transition-state theory on optB88-vdW//r2SCAN+rVV10 gives the reaction MoF6 → MoF5* + F* on aminated monoclinic HfO2(001), with 3.8 bridging NH2 and 3.8 bridging OH per nm² (1.06 nm² cell, gas at 10 Pa) (remark: r2SCAN+rVV10 missed its lab check on sticking probabilities; includes a surface proton's move; other bonds change too; the slab has a lower form) a Arrhenius activation energy of the reaction from the adsorbed state (250 °C) of 0.27 eV, a log10 of the rate constant of the reaction from the adsorbed state in s⁻¹ (250 °C) of 10.2 and a log10 of the forward rate per site in s⁻¹, ignoring the reverse reaction (250 °C) of 4.2.
transition-state theory on r2SCAN+rVV10 gives the reaction O-H* + NiCp2 → O-Ni(C5H5)* + CpH (NiCp2 = bis(cyclopentadienyl)nickel) at a full inhibitor layer of (dimethylamino)trimethylsilane (bound by SiMe3(NMe2) + H* → SiC3H9* + C2H7N; 0.7 per nm²) on SiOCH, modeled as methylated amorphous SiO2 with 2.8 Si-CH3 and 1.4 OH per nm² (at a gas pressure of 10 Pa, in a 1.45 nm² simulation cell) (remark: not checked against measurements; one patch of a glass that a learned potential made; the slab may have a lower form; with estimated vibrations) a Arrhenius activation energy of the reaction from the adsorbed state (250 °C) of 1.43 eV, a log10 of the prefactor of the reaction from the adsorbed state in s⁻¹ (250 °C) of 11.7, a log10 of the rate constant of the reaction from the adsorbed state in s⁻¹ (250 °C) of -2.1, a log10 of the reverse rate constant in s⁻¹ (250 °C) of 6.6, a Arrhenius activation energy of desorption of the gaseous product (250 °C) of 0.59 eV and a log10 of the prefactor of desorption of the gaseous product in s⁻¹ (250 °C) of 16.8.